First-principles data

Formula	Symmetry	System	Functional	Result
4H-SiC	P63mc	Mg on Si's site next to P on Si's site, 4H polytype, charge +1, spin 1, on the quasi-cubic site of Si and the quasi-cubic site of Si, about C1 symmetry, nucleus: C with 3 Si at 1.85 to 1.87 Å and 1 Mg at 2.14 Å, 3.5 Å from the atom with the most spin	DD-PBE0 on HSE06 geometries	isotropic ¹³C hyperfine coupling constant 15.7 MHz; anisotropic ¹³C HFC A_aniso (A∥ = A_iso + 2A_aniso) 20.8 MHz; Voronoi spin population of the atom 0.441 electrons
diamond (C)	-	substitutional Re atom, charge 0, spin 1/2, about D2d symmetry, nucleus: C with 4 C at 1.52 to 1.54 Å, 5.06 Å from the atom with the most spin, mean of 4 alike	PBEsol on HSE06 geometries	isotropic ¹³C hyperfine coupling constant 2.89 MHz; anisotropic ¹³C HFC A_aniso (A∥ = A_iso + 2A_aniso) 0.25 MHz; Voronoi spin population of the atom 0.002 electrons
h-BN	-	complex of a substitutional C impurity at the N site and a substitutional C impurity at the B site, at the measured lattice, charge +1, spin 1/2, about C2v symmetry, nucleus: C with 1 C at 1.43 Å and 2 B at 1.54 Å, part of the defect and with the most spin	HSE06 hybrid DFT	isotropic ¹³C hyperfine coupling constant 40.7 MHz; anisotropic ¹³C HFC A_aniso (A∥ = A_iso + 2A_aniso) 50.7 MHz; Voronoi spin population of the atom 0.540 electrons; s-orbital spin population in the atom's PAW sphere 0.015 electrons; integrated p spin density inside the atomic PAW sphere 0.283 electrons